Calculated properties

| Compound | Symmetry | System | Theory | Result |
|---|---|---|---|---|
| KIn$_2$ClBr$_2$ | No. 139 | Rb on the K site, 1 in 5 | DFT-r2SCAN | lattice constant a 4.628 angstrom; c-axis length 19.73 angstrom; ⟨d⟩ from the doped site to its 6 NNs 3.356 angstrom; volume change per atom 0.725 % |
| AuBiOSe | Cmme | - | DFT-r2SCAN | lattice constant a 5.667 angstrom; b 5.708 angstrom; c-axis length 9.724 angstrom; ρ$_{calc}$ 10.58 g/cc; mean nearest-neighbour distance 2.436 angstrom; average distance from Se to its 2 nearest neighbors 2.514 angstrom |
| Pb$_{6}$S$_{2}$SeTe$_{3}$ | C2/m | - | DFT-r2SCAN | lattice constant a 7.701 angstrom; b 13.34 angstrom; c-axis length 7.691 angstrom |
| In$_{4}$P$_{3}$Sb | R3m | - | DFT-r2SCAN | lattice constant a 4.286 angstrom; c-axis length 42.19 angstrom; ρ$_{calc}$ 5.002 g/cc; mean nearest-neighbour distance 2.587 angstrom; shortest interatomic contact 2.547 angstrom |
| Ca2Ag3In2 | C2/m | - | DFT-r2SCAN | lattice constant a 11.33 angstrom; b 4.510 angstrom; c-axis length 7.208 angstrom; ρ$_{calc}$ 6.224 g/cc; mean nearest-neighbour distance 2.935 angstrom; angle β between the conventional lattice vectors a and c 113.5 ° |
| Bi$_{5}$GePt$_{3}$ | - | (10$\bar{1}$0)-oriented slab, about 11 Å thick (on the ordered crystal's own axes) | DFT-PBEsol | lattice constant a 5.874 angstrom; b 6.564 angstrom; mean nearest-neighbour distance 2.618 angstrom; vertical height h between the lowest and highest atoms 9.536 angstrom |
| Ga2SSeTe | Cm | - | DFT-r2SCAN | lattice constant a 12.82 angstrom; b 3.933 angstrom; c-axis length 5.788 angstrom |
| Ca3WN3 | P63/m | C substituting for N, 1 in 12 | DFT-r2SCAN | lattice constant a 7.556 angstrom; c-axis length 5.023 angstrom; average distance from the impurity site to its closest neighbour 1.894 angstrom; volume change per atom 0.310 % |
| CdCu$_{2}$Se$_{3}$SnTe | P1 | Nb$_\text{Sn}$, 1 in 5 | DFT-r2SCAN | lattice constant a 5.950 angstrom; b 5.951 angstrom; c-axis length 7.154 angstrom; ⟨d⟩ from the doped site to its 4 NNs 2.534 angstrom; volume change per atom -0.636 % |
| Al$_{4}$AsInSb$_{4}$ | R3m | - | DFT-HSE06 | lattice constant a 4.346 angstrom; c-axis length 53.34 angstrom; ρ$_{calc}$ 4.480 g/cc; mean nearest-neighbour distance 2.627 angstrom; shortest interatomic contact 2.472 angstrom |
| LiNbO3-type ZnGeO3 | R3c | Na substituting for Zn, 1 in 8 | DFT-r2SCAN | lattice constant a 5.029 angstrom; c-axis length 13.06 angstrom; ⟨d⟩ from the doped site to its 3 NNs 2.115 angstrom; volume change per atom 0.596 % |
| V2MoRu | P4/mmm | Ir substituting for Ru, 1 in 8 | DFT-r2SCAN | lattice constant a 4.278 angstrom; c-axis length 3.013 angstrom; ⟨d⟩ from the doped site to its 8 NNs 2.637 angstrom; volume change per atom 0.106 % |